Q: What does PET-MAD-S 1.6 (machine-learned potential) give for neutral V_Pd in rhombohedral AgAuPdLa [R3m, #160] (32-atom supercell, referenced to the pure elements)?
A: The formation energy is 0.96 eV.